hybrid DFT (HSE06) predicts that vanadium (V, which isn't a vacancy) on Zn's site in zinc-blende ZnS (space group F-43m) has a distance from the V atom to its nearest neighbour, S (charge +1) of 2.31 Å, a displacement of the V atom from the lattice site (charge +1) of 0.04 Å, a distance from the V atom to its nearest neighbour, S (charge 0) of 2.39 Å and a displacement of the V atom from the lattice site (charge 0) of 0.12 Å.